{"formula": "TlLaCd3Se5", "sg": "P3m1", "xc": "r²SCAN+rVV10", "effective mass of electrons [m0]": 0.17}
{"formula": "BaMn2P2", "sg": "I4/mmm", "xc": "HSE06", "calculated direct band gap [eV]": 1.22}
{"formula": "AlHf2C MAX phase", "xc": "r2SCAN", "crystal density [g/cm^3]": 9.94, "energy relative to the most stable decomposition products [meV per atom]": 24, "atomization energy per atom [eV atom⁻¹]": 6.75, "density of states at the Fermi level [per eV per atom]": 0.27, "lab value": "density = 9.94 g/cm³ (theoretical density from lattice parameters)"}
{"formula": "Pt2PdIr2Li5", "sg": "P-6m2, #187", "xc": "r²SCAN+rVV10", "crystal density [g/cm^3]": 11.45, "energy relative to the most stable decomposition products [meV per atom]": 21, "atomization energy per atom [eV atom⁻¹]": 4.38, "density of states at the Fermi level [per eV per atom]": 0.44}
{"formula": "Pb2I3Br", "sg": "Pmn21", "xc": "r²SCAN+rVV10", "E_f [eV atom⁻¹]": -0.78}
{"formula": "TiThCl8", "sg": "C2, #5", "xc": "r²SCAN+rVV10 with independent particles and HSE06's gap, where absorption reaches 1 per μm", "optical absorption edge taken at α = 1 μm⁻¹ [eV]": 3.67}
{"formula": "ZnNa4PCl3", "sg": "P4/nmm, #129", "xc": "r²SCAN+rVV10 with independent particles and HSE06's gap, where absorption reaches 1 per μm", "remark": "0.33 eV above the gap", "optical absorption edge taken at α = 1 μm⁻¹ [eV]": 2.36}
{"formula": "TlRu3Te3", "sg": "P63/m", "xc": "r²SCAN+rVV10", "crystal density [g/cm^3]": 8.83, "atomization energy per atom [eV atom⁻¹]": 4.35, "density of states at the Fermi level [per eV per atom]": 0.79}